r²SCAN+rVV10 run on PbY2Te4 [P2/m] finished: net spin moment = 0.0 μB/atom
HSEsol run on Sr3Al2As4 [Pnma] finished: net spin moment = 0.0 μB/atom
r²SCAN run on CaCu5-type YFe5 finished: net spin moment = 2.0 μB/atom
r²SCAN+rVV10 run on PbLu2Te4 [P2/m] finished: net spin moment = 0.0 μB/atom